Simulation summary

At the r2SCAN+rVV10 level, barium magnesium phosphide (BaMg$_2$P$_2$) (P-3m1) shows a net magnetization of 0.00 Bohr magnetons per atom.